r2SCAN+rVV10 run on NaSbO2 (#9) finished: E_f = -1.62 eV atom⁻¹
PBEsol run on W2ReTc (#225) finished: magnetic moment per atom = 0.00 μ_B/atom
HSE06 run on MgBeO2 (I-42d) finished: V/N = 9.0 Å³/atom
r2SCAN+rVV10 run on Bi4SeS2 (#166) finished: E_f = -0.28 eV atom⁻¹
r2SCAN+U run on VO (Pmmn), (101) surface finished: γ_surf = 1.37 J m-2
r²SCAN run on ordered Cu2Se2.5S0.5 (#59) finished: V/N = 19.3 Å³/atom
r²SCAN run on HgSiN2 (#122) finished: magnetic moment per atom = 0.00 μ_B/atom
r²SCAN run on YAs (#194) finished: magnetic moment per atom = 0.00 μ_B/atom
HSE06 run on NOF3 (#14) finished: calculated smallest direct gap = 7.71 eV
r²SCAN run on gamma-TiCu (#129) finished: orientationally averaged coefficient of linear thermal expansion α_L at 300 K from fully quasiharmonic r²SCAN calculations = 10.6 ×10⁻⁶ K⁻¹, proportion of the positive part of the thermal expansion coefficient α at 300 K cancelled by phonons with Grüneisen parameter γ < 0, from the r2SCAN functional = 0.00 %, CTE-mismatch stress per kelvin on a Si substrate (r2SCAN CTE) = 1.87 MPa/K
rev-vdW-DF2 run on Na3Li3Sb2F12 (Ia-3d) finished: V/N = 13.7 Å³/atom
HSE06 run on Sr2HfSe4 (Pbam) finished: calculated smallest direct gap = 1.82 eV
HSE06 run on Y4In2O9 (#36) finished: calculated smallest direct gap = 4.22 eV, density = 5.67 g/cm³, decomposition energy (negative if stable) = 33 meV per atom
r2SCAN+D4 run on SbOF (#19), (102) facet finished: γ_surf = 0.28 J m-2
TASK run on HgPt3S4 (P21/c) finished: calculated electronic band gap = 1.65 eV
r²SCAN run on GaGe2Si4As (#160), temperature: 300 finished: lattice thermal conductivity along the c axis at 300 K (BTE, r2SCAN) = 42.80 W/(m K)
r²SCAN run on Sc5Si2S3 (#12), (10-3) facet finished: work function φ = 3.79 eV
strained cells' stresses (r2SCAN+rVV10) run on Bi2GaAsTe6 (#146), temperature: 900, bands: hse06, carriers: holes, doping: 19 finished: AMSET input longitudinal modulus = 42 GPa
r²SCAN run on MgSn6O12 (R-3) finished: density = 6.52 g/cm³, decomposition energy (negative if stable) = 199 meV per atom, E_coh per atom = 4.65 eV atom⁻¹, DOS at the Fermi level = 0.13 per eV per atom
r²SCAN run on Si-I, (211) facet finished: γ_surf = 1.66 J m-2 [experimental value: Si (Fd-3m): surface energy = 1.23 J/m² ({111} implied)]
Boltzmann equation in PET-OMat, on a structure that the potential relaxed and DFT didn't run on MgNiO2 (R-3m), temperature: 300 (remark: without scattering by spins) finished: MLIP-based phonon thermal conductivity in the b direction at 300 K from Boltzmann transport theory = 22.28 W/(m K), phonon thermal conductivity along the c axis at 300 K from the BTE with an ML potential = 18.95 W/(m K)
r²SCAN run on Cu6SnSb (P-6m2) finished: density = 9.04 g/cm³, decomposition energy (negative if stable) = 66 meV per atom, E_coh per atom = 3.59 eV atom⁻¹, DOS at the Fermi level = 0.25 per eV per atom
r²SCAN run on Ca3YB8O15N (#173) finished: E_f = -2.78 eV atom⁻¹
r²SCAN run on FeAl (P4/mmm) finished: density = 5.44 g/cm³, decomposition energy (negative if stable) = 45 meV per atom, E_coh per atom = 4.33 eV atom⁻¹, DOS at the Fermi level = 0.50 per eV per atom [experimental value: FeAl (Pm-3m): density = 5.56 g/cm³]